K2Mo3As3 (space group P-6m2), Ta substituting for Mo (site 2 of 2), 1 in 12
functional: PET-OMat-S (machine-learned potential)
energy of substitution: 0.09 eV

Ge<sub>3</sub>Si<sub>8</sub>C (space group P3m1), Sn<sub>Si</sub> defect (site 5 of 8), sublattice concentration 1/32
functional: DFT-LDA
remark: doubtful: it includes the strain energy of another functional's geometry
energy of substitution: 0.85 eV

UCu2As2 (space group P-3m1), Sn substituting for As, 1 in 18
functional: PET-OMat-S (machine-learned potential)
energy of substitution: 1.71 eV

Zr<sub>7</sub>C<sub>2</sub>N<sub>5</sub> (space group P-1), S<sub>N</sub> defect (site 1 of 3), sublattice concentration 1/10
functional: SevenNet-0 (machine-learned potential)
energy of substitution: 1.33 eV

K<sub>2</sub>SnZrSe<sub>4</sub> (space group P2/m), In<sub>Zr</sub> defect, sublattice concentration 1/4
functional: DFT (PBEsol)
remark: doubtful
energy of substitution: 2.69 eV

SnSb<sub>2</sub>Te<sub>4</sub> (space group R-3m), Pt<sub>Sb</sub> defect, sublattice concentration 1/8
functional: DFT (PBEsol)
remark: doubtful: it includes the strain energy of another functional's geometry
energy of substitution: 0.62 eV

BaZnSe<sub>2</sub> (space group P4<sub>2</sub>/m), Ga<sub>Zn</sub> defect, sublattice concentration 1/8
functional: SevenNet-0 (machine-learned potential)
energy of substitution: 0.01 eV

indium monoantimonide-IV (space group Cmcm), Zr<sub>In</sub> defect (site 2 of 2), sublattice concentration 1/12
functional: r2SCAN meta-GGA
remark: doubtful: it includes the strain energy of another functional's geometry
energy of substitution: -0.62 eV

MgTiF6 (space group Fm-3m), Cu substituting for Mg, 1 in 8
functional: PET-OMat-S+D3(BJ) (machine-learned potential)
energy of substitution: 6.88 eV

BaTiO3 (space group C2221), Ca substituting for Ba (site 1 of 2), 1 in 6
functional: r2SCAN+D3(BJ)-ATM
energy of substitution: 0.65 eV

PdNi<sub>4</sub>In (space group F-43m), Al<sub>In</sub> defect, sublattice concentration 1/4
functional: r2SCAN meta-GGA
energy of substitution: -0.58 eV

Rh<sub>3</sub>Ge<sub>2</sub> (space group P-3m1), Sn<sub>Ge</sub> defect, sublattice concentration 1/12
functional: PET-OMAD-S (machine-learned potential)
energy of substitution: 0.73 eV

In<sub>6</sub>PAs<sub>2</sub>Sb<sub>3</sub> (space group P3m1), N<sub>P</sub> defect, sublattice concentration 1/4
functional: r2SCAN meta-GGA
energy of substitution: 2.21 eV

RbCuO<sub>2</sub> (space group C2/c), Ba<sub>Rb</sub> defect, sublattice concentration 1/8
functional: r2SCAN meta-GGA
remark: doubtful
energy of substitution: -2.59 eV

Ti<sub>2</sub>Sn (space group P6<sub>3</sub>/mmc), Ag<sub>Sn</sub> defect, sublattice concentration 1/12
functional: r2SCAN+D3(BJ)+SOC
remark: doubtful
energy of substitution: 1.74 eV

RhCu<sub>2</sub> (space group P-3m1), Fe<sub>Rh</sub> defect, sublattice concentration 1/9
functional: vdW-DF
remark: doubtful: it includes the strain energy of another functional's geometry
energy of substitution: -0.20 eV